{"compound": "V3Co", "space_group": "Pm-3n", "method": "r²SCAN", "superconducting Tc for a Coulomb pseudopotential of 0.10 [K]": 0.00, "superconducting Tc for a Coulomb pseudopotential of 0.16 [K]": 0.00}